First-principles data

Within r²SCAN, ordered NiSn₀.₅Ge₀.₅ (space group Pmmn) is found to have a formation energy of -0.22 eV/atom.
Within r²SCAN, Mn₄Rh₂PdAu (space group Immm) is found to have a formation energy of -0.46 eV/atom.
Within r²SCAN, NiFeO₂(OH)₂ (space group Fdd2) is found to have a formation energy of -1.23 eV/atom.
Within DFT-LDA, Be₃Al₂Si₅C₈ (space group P3m1) is found to have a formation energy of -0.21 eV/atom.
Mn3O2(SO4)2 (space group P-1) was studied in r²SCAN, where its formation energy equals -1.71 eV/atom.
K₂Os₂O₃F₉ (space group R3) was studied in r2SCAN+rVV10, where its formation energy equals -2.14 eV/atom.
niobium oxynitride (space group Pmmn) was studied in r2SCAN+rVV10, where its formation energy equals -1.90 eV/atom.
ZrTiO4 (space group I-4m2) was studied in r²SCAN, where its formation energy equals -3.48 eV/atom. Measurements on ZrTiO4 (Pbcn) find a formation enthalpy of -2024.1 kJ/mol, or -3.4964 eV/atom (298 K).